DFT results

Crystal	Space group	Functional	Remark	Formation energy [eV per atom]
Mg6SSe5	C2/m	MACE-MPA-0 (machine-learned potential)	-	-1.3
SnAu2Sb2	R-3m	DFT-HSE06	doubtful: it includes the strain energy of another functional's geometry	0.0
Al2Mg6Ba	P4/mmm	DFT-PBEsol	-	-0.1
Sc2PBi	R-3m	BEEF-vdW	doubtful: it includes the strain energy of another functional's geometry	-1.0
HfZr2Ga2	P4/mbm	r2SCAN+SOC	doubtful: it includes the strain energy of another functional's geometry	-0.6
In4GaAs2Sb3	Imm2	PET-OMat-S (machine-learned potential)	-	-0.1
Al5WTi6	Cmmm	SevenNet-0 (machine-learned potential)	-	-0.4
4H(a)-TaSe2	-	r2SCAN+D3(BJ)	-	-0.9
Al6Cu2Ni3Co	P4mm	PET-OMat-S (machine-learned potential)	-	-0.5
ordered Sr0.5Ca0.5Mg2Ag	Pmm2	LAK	doubtful: it includes the strain energy of another functional's geometry	-0.1
Co5Si	P4/mmm	DFT-HSE06	doubtful: it includes the strain energy of another functional's geometry	-0.1
Sn4MgTe5	R-3m	DFT-r2SCAN	-	-0.4
AlCu2Ti	P6_3/mmc	DFT-HSE06	doubtful: it includes the strain energy of another functional's geometry	-0.2
BaMgPtGe2	I-4m2	DFT-PBEsol	-	-0.6
AgIrMoW	Pmma	OFR2	doubtful: it includes the strain energy of another functional's geometry	0.1
Nb2S5	C2/c	DFT-r2SCAN	-	-0.9